DFT results

crystal  symmetry  case  method  remark  isotropic component of the germanium-73 hyperfine tensor [MHz]  ⁷³Ge anisotropic hf coupling A_aniso (A∥ = A_iso + 2A_aniso) [MHz]
diamond-cubic Ge  Fd-3m  vacancy of Ge next to interstitial F, at the measured lattice, charge -1, spin 1, about Cs symmetry, nucleus: Ge with 4 Ge at 2.45 Å, 2.45 Å from the atom with the most spin, mean of 2 alike  HSE06 hybrid DFT  the ground state is unsure; probably depends on the cell's size; the isotropic part lacks core polarization  -5.54  -1.15
hexagonal GeO2  -  yttrium at the germanium position adjacent to silicon at the germanium position, charge 0, spin 1/2, about C1 symmetry, nucleus: Ge with 4 O at 1.70 to 1.77 Å, 4.04 Å from the atom with the most spin  PBEsol on HSE06 geometries  a lower, rearranged state exists; the isotropic part lacks core polarization  4.15  -0.13
zinc-blende Si0.5Ge0.5  -  gold at the silicon position, an ordered alloy, charge +1, spin 1, about C1 symmetry, nucleus: Ge with 3 Si at 2.38 to 2.42 Å and 1 Au at 2.50 Å, 2.5 Å from the atom with the most spin  r²SCAN on HSE06 geometries  the ground state is unsure; the isotropic part lacks core polarization  -11.1  -4.66